First-principles data

- •N≡Ga3 dangling bond with an added F, near the interface of SiO2 on polar-face GaN, depth 1.1 Å in the GaN, N-polar (000-1) face against SiO2, interface 2: r2SCAN (remark: one site in one model; one charge is only metastable; a lower structure may be missing; a nearby site is lower; a lower state of another sort isn't counted; the carrier is trapped on other atoms nearby; the same calculation in HSE06 missed its lab check) +1/0 CTL relative to the GaN VBM -0.14 eV